Simulation summary

We ran transition-state theory on HSE06-D3(BJ)//r²SCAN+rVV10 on tetrakis(dimethylamido)hafnium adsorbed on a full inhibitor layer of butyltrihydroxysilane (bound by Si(nBu)(OH)3 + OH* → SiC4H11O3* + H2O; 4.2 per nm²) on a-HfO₂ with an OH site density of 6.7 sites/nm² (1.19 nm² supercell) (remark: not checked against measurements; one patch of a glass that a learned potential made; the reference layer relaxed to a lower form; with estimated vibrations) and found that its log10[k_des,mol (s⁻¹)] at 150 °C is 11.6. We ran transition-state theory on rev-vdW-DF2//r²SCAN+rVV10 on HfCl4 adsorbed on a full inhibitor layer of butanethiol (bound by BuSH → C4H9S* + ½ H2; 5.0 per nm²) on molybdenum (110) surface with an ordered (2×1) oxygen adlayer in three-fold hollows at half-monolayer coverage (1.82 nm² supercell) (remark: not checked against measurements; with estimated vibrations) and found that its log10[k_des,mol (s⁻¹)] at 150 °C is 12.7. When bis(ethylbenzene)molybdenum adsorbed on α-cristobalite SiO₂(101) surface with 4.9 Cl atoms per nm² (1.63 nm² supercell) is calculated with transition-state theory on rev-vdW-DF2//r²SCAN+rVV10 (remark: not checked against measurements), the log10[k_des,mol (s⁻¹)] at 150 °C is 12.5. When H2O adsorbed on a full inhibitor layer of acetylacetone (enol) (bound by Hacac → C5H7O2* + H*; 2.6 per nm²) on pristine C54-TiSi₂(001) (1.57 nm² supercell) is calculated with transition-state theory on optB88-vdW//r²SCAN+rVV10 (remark: r2SCAN+rVV10 missed its lab check on layers' densities and losses; includes a rearrangement of the surface; the slab has a lower form), the log10[k_des,mol (s⁻¹)] at 150 °C is 12.1. When tetrakis(dimethylamido)hafnium adsorbed on a full inhibitor layer of 1,3-diisopropylimidazol-2-ylidene (bound by IiPr → IiPr*; 1.3 per nm²), less one molecule per cell, on clean (111) facet of Cu (1.48 nm² supercell) is calculated with transition-state theory on rev-vdW-DF2//r²SCAN+rVV10 (remark: not checked against measurements; with estimated vibrations), the log10[k_des,mol (s⁻¹)] at 150 °C is 11.2. We ran transition-state theory on optB88-vdW//r²SCAN+rVV10 on tetrakis(dimethylamido)hafnium adsorbed on a full inhibitor layer of aniline (bound by aniline → C6H6N* + ½ H2; 4.0 per nm²) on (0001) face of ruthenium with atomic oxygen adsorbed in one of every four hcp hollows (2×2 periodicity) (1.76 nm² supercell) (remark: not checked against measurements; with estimated vibrations) and found that its log10[k_des,mol (s⁻¹)] at 150 °C is 9.9, its log10[k_des,mol (s⁻¹)] at 250 °C is 11.7 and its log10[k_des,mol (s⁻¹)] at 350 °C is 12.9. We ran transition-state theory on ωB97M-V//r²SCAN+rVV10 on tetrakis(dimethylamido)hafnium adsorbed on a full inhibitor layer of butanethiol (bound by BuSH + OH* → C4H9S* + H2O; 5.8 per nm²), less one molecule per cell, on hydroxylated (0001) surface of hexagonal La₂O₃ with 10.0 OH groups per nm² (1.20 nm² supercell) (remark: not checked against measurements; the slab has a lower form; the surface has many forms, and lower ones may exist; with estimated vibrations) and found that its log10[k_des,mol (s⁻¹)] at 150 °C is 9.9, its log10[k_des,mol (s⁻¹)] at 250 °C is 11.7 and its log10[k_des,mol (s⁻¹)] at 350 °C is 12.8. We ran transition-state theory on rev-vdW-DF2//r²SCAN+rVV10 on H2 adsorbed on disordered RuO2 layer on Ru(0001), with 3.8 OH per nm² (a model of ruthenium's native oxide), carrying the product of O-H* + MoOF4 → O-MoOF3* + HF (1.57 nm² supercell) (remark: not checked against measurements; its electronic state is in doubt; one patch of a glass that a learned potential made) and found that its log10[k_des,mol (s⁻¹)] at 150 °C is 12.7, its log10[k_des,mol (s⁻¹)] at 250 °C is 12.7, its log10[k_des,mol (s⁻¹)] at 350 °C is 12.7 and its log10[k_des,mol (s⁻¹)] at 450 °C is 12.7. We ran transition-state theory on HSE06-D3(BJ)//r²SCAN+rVV10 on H2 adsorbed on non-crystalline Al₂O₃ with 7.2 OH nm⁻², on which O-H* + MoOF₄ → O-MoOF₃* + HF has taken place (1.11 nm² supercell) (remark: not checked against measurements; one patch of a glass that a learned potential made; the slab has a lower form) and found that its log10[k_des,mol (s⁻¹)] at 250 °C is 13.0, its log10[k_des,mol (s⁻¹)] at 350 °C is 13.0 and its log10[k_des,mol (s⁻¹)] at 450 °C is 13.0. We ran transition-state theory on optB88-vdW//r²SCAN+rVV10 on Mo(CO)6 adsorbed on a full inhibitor layer of butanethiol (bound by BuSH → C4H9S* + ½ H2; 5.6 per nm²) on bare TiN(100) (1.78 nm² cell) (remark: not checked against measurements; its electronic state is in doubt; the reference layer relaxed to a lower form; with estimated vibrations) and found that its log10[k_des,mol (s⁻¹)] at 150 °C is 12.7. When tris(tert-butoxy)(hydroxy)silane adsorbed on a full inhibitor layer of butanethiol (bound by BuSH → C4H9S* + ½ H2; 6.1 per nm²), less one molecule per cell, on clean (110) facet of W (1.48 nm² supercell) is calculated with transition-state theory on r²SCAN+rVV10 (remark: not checked against measurements; the reference layer relaxed to a lower form; with estimated vibrations), the log10[k_des,mol (s⁻¹)] at 150 °C is 12.1. We ran transition-state theory on ωB97M-V//r²SCAN+rVV10 on tetraisopropoxohafnium adsorbed on Si(100)-(2×1) with two H per dimer, one on each dimer atom (2.36 nm² supercell) (remark: not checked against measurements) and found that its log10[k_des,mol (s⁻¹)] at 150 °C is 9.6, its log10[k_des,mol (s⁻¹)] at 250 °C is 11.5 and its log10[k_des,mol (s⁻¹)] at 350 °C is 12.7. We ran transition-state theory on ωB97M-V//r²SCAN+rVV10 on tetrakis(dimethylamido)hafnium adsorbed on a full inhibitor layer of octylphosphonic acid (bound by OctPO3H2 + NH2* → PC8H18O3* + NH3; 4.3 per nm²) on amorphous Si3N4 with 4.3 NH2 and 4.3 NH per nm² (1.16 nm² cell) (remark: not checked against measurements; one patch of a glass that a learned potential made; the slab has a lower form; with estimated vibrations) and found that its log10[k_des,mol (s⁻¹)] at 150 °C is 11.8. When tricarbonyl(trimethylenemethane)ruthenium adsorbed on a full inhibitor layer of bis(dimethylamino)dimethylsilane (bound by SiMe2(NMe2)2 + H* → SiC4H12N* + C2H7N; 2.0 per nm²) on amorphous MoO₃ slab with a surface OH density of 4.1 per nm², modeling the native oxide on molybdenum (1.46 nm² supercell) is calculated with transition-state theory on r²SCAN+rVV10 (remark: not checked against measurements; one patch of a glass that a learned potential made; with estimated vibrations), the log10[k_des,mol (s⁻¹)] at 150 °C is 12.2. When H2 adsorbed on amorphous WO3 with 4.1 OH per nm² (a model of tungsten's native oxide), carrying the product of O-H* + Ru(cymene)(chd) → O-Ru(chd)(cymene·H)* (1.46 nm² supercell) is calculated with transition-state theory on ωB97M-V//r²SCAN+rVV10 (remark: not checked against measurements; one patch of a glass that a learned potential made), the log10[k_des,mol (s⁻¹)] at 150 °C is 12.3, the log10[k_des,mol (s⁻¹)] at 250 °C is 12.3, the log10[k_des,mol (s⁻¹)] at 350 °C is 12.2 and the log10[k_des,mol (s⁻¹)] at 450 °C is 12.2. When tricarbonyl(trimethylenemethane)ruthenium adsorbed on a full inhibitor layer of (dimethylamino)trimethylsilane (bound by SiMe3(NMe2) + H* → SiC3H9* + C2H7N; 2.8 per nm²) on wurtzite CoO(0001) with 5.7 bridging OH per nm² (a model of cobalt's native oxide) (1.40 nm² cell) is calculated with transition-state theory on optB88-vdW//r²SCAN+rVV10 (remark: not checked against measurements; this method nearly closes the oxide's gap; with estimated vibrations), the log10[k_des,mol (s⁻¹)] at 150 °C is 12.9. We ran transition-state theory on HSE06-D3(BJ)//r²SCAN+rVV10 on H2 adsorbed on hydroxylated monoclinic ZrO2(-111), with 4.5 bridging OH per nm², carrying the product of O-H* + MoCp2H2 → O-MoH2(C5H5)* + CpH (1.33 nm² supercell) (remark: not checked against measurements) and found that its log10[k_des,mol (s⁻¹)] at 150 °C is 12.8, its log10[k_des,mol (s⁻¹)] at 250 °C is 13.0, its log10[k_des,mol (s⁻¹)] at 350 °C is 13.1 and its log10[k_des,mol (s⁻¹)] at 450 °C is 13.1. We ran transition-state theory on rev-vdW-DF2//r²SCAN+rVV10 on H2 adsorbed on Cu2O(100) with 5.6 bridging OH per nm² (a model of copper's native oxide), carrying the product of O-H* + MoOF4 → O-MoOF3* + HF (1.43 nm² cell) (remark: not checked against measurements; the precursor's own reaction is doubtful) and found that its log10[k_des,mol (s⁻¹)] at 150 °C is 12.9, its log10[k_des,mol (s⁻¹)] at 250 °C is 12.8, its log10[k_des,mol (s⁻¹)] at 350 °C is 12.8 and its log10[k_des,mol (s⁻¹)] at 450 °C is 12.8. When HfCl4 adsorbed on a full inhibitor layer of (dimethylamino)trimethylsilane (bound by SiMe3(NMe2) + H* → SiC3H9* + C2H7N; 3.3 per nm²) on Si₀.₅Ge₀.₅(100) with OH on each dimer's Si and H on its Ge, on alternate sides of the row (1.22 nm² supercell) is calculated with transition-state theory on HSE06-D3(BJ)//r²SCAN+rVV10 (remark: not checked against measurements; one random arrangement of the alloy; with estimated vibrations), the log10[k_des,mol (s⁻¹)] at 150 °C is 12.7. When Mo(CO)6 adsorbed on θ-TaN(0001), with a full layer of NH in the places of the next N (0.89 nm² cell) is calculated with transition-state theory on r²SCAN+rVV10 (remark: not checked against measurements), the log10[k_des,mol (s⁻¹)] at 150 °C is 12.3.